Q: What does r²SCAN+rVV10//rev-vdW-DF2 give for the decomposition of surface-bound CCHCH₂CC to surface-bound CCHCHCC and hydrogen adatom on Ru(0001) (remark: not checked against measurements)?
A: The Δ_rE for separately adsorbed species is -0.29 eV.

Q: What does r²SCAN+rVV10 give for the reaction MoCl5 → MoCl4* + Cl* at a full inhibitor layer of thiophene (bound by thiophene → C4H4S*; 2.6 per nm²), less one molecule per cell, on clean (110) facet of Mo (1.54 nm² supercell) (remark: not checked against measurements)?
A: The ΔE_rxn (separated reactants → adsorbed products) is -7.11 eV.